First-principles data

AgNiCrF6 (space group P-31c) by r2SCAN+U -> electron mass m* in the basal (ab) plane 3.9 mₑ, me* along c 2.5 mₑ
C12H13ClN2O (space group Pmn21) by r2SCAN+rVV10 -> me* along c 8.4 mₑ, electron effective mass along a 12 mₑ
UAcK2Se4 (space group P2/m) by r2SCAN+rVV10 -> electron mass 4° off the a-axis 0.32 mₑ, effective mass of electrons along the crystallographic b axis 0.39 mₑ, effective mass of electrons at an angle of 4° to the normal of the ab plane 0.82 mₑ
CsVSbI6 (space group P312) by r2SCAN+U+rVV10 -> electron mass m* in the basal (ab) plane 2.3 mₑ, me* along c 2.5 mₑ
Ac2BiIrO8 (space group P-1) by r²SCAN -> effective mass of electrons at an angle of 25° to [11−1] 18 mₑ, effective mass of electrons at an angle of 24° to the normal of the (100) plane 30 mₑ, effective mass of electrons at an angle of 14° to [011] 46 mₑ
Rb3NpF6 (space group C2) by r²SCAN -> effective mass of electrons at an angle of 2° to the normal of the (100) plane 0.52 mₑ, effective mass of electrons along the crystallographic b axis 0.57 mₑ, electron effective mass at 2° from the c axis 0.58 mₑ
OsKH2Cl8 (space group P-1) by r2SCAN+rVV10 -> effective mass of electrons at an angle of 16° to [1−11] 33 mₑ, effective mass of electrons at an angle of 20° to [110] 42 mₑ
KAg2AsSe3S (space group Cm) by r2SCAN+rVV10 -> effective mass of electrons along the crystallographic b axis 0.18 mₑ, effective mass of electrons at an angle of 4° to the normal of the ab plane 0.22 mₑ, electron mass 4° off the a-axis 0.26 mₑ
CaAtF (space group P4/nmm) by r2SCAN+rVV10 -> electron mass m* in the basal (ab) plane 0.24 mₑ, me* along c 0.31 mₑ
CeSr2N2Cl2 (space group I4/mmm) by r²SCAN -> electron mass m* in the basal (ab) plane 16 mₑ
Ho2ZnS2O14Te2 (space group P-1) by r²SCAN -> effective mass of electrons at an angle of 5° to [11−1] 1.2 mₑ, effective mass of electrons at an angle of 24° to [1−11] 4.6 mₑ, effective mass of electrons at an angle of 4° to [1−1−1] 14 mₑ
Cs2GeS3 (space group C2/m) by r2SCAN+rVV10 -> effective mass of electrons at an angle of 22° to [101] 1.3 mₑ, effective mass of electrons along the crystallographic b axis 2.9 mₑ, conduction-band effective mass along the [10−1] axis 3.7 mₑ